Calculated properties

crystal & space group & case & method & result \\
\hline
beta-silicon nitride & - & substitutional zinc on the silicon site (ZnSi), charge state -2 & r2SCAN & distance between Zn and its 3 nearest N neighbours 1.93 Å; harmonic zinc–nitrogen stretch constant for the 3 closest nitrogen atoms 9.4 eV/Å²; interatomic distance r(Zn–N) to the 4th closest N atom 1.93 Å; bond-stretching force constant k between Zn and its 4th closest N atom 8.8 eV/Å² \\
cubic BN (boron nitride) & F-43m, cubic & interstitial zinc (Zn_i), charge state +2 & r2SCAN & distance between Zn and its 2 nearest N neighbours 1.75 Å; harmonic zinc–nitrogen stretch constant for the 2 closest nitrogen atoms 27.4 eV/Å²; 3rd to 4th shortest Zn–N interatomic distance 1.93 Å; Zn–N stretching force constant for the 3rd to 4th nearest N atoms 10.6 eV/Å²; nearest-neighbor Zn–B distance 2.02 Å; spring constant for stretching between zinc and the closest boron atom 9.6 eV/Å² \\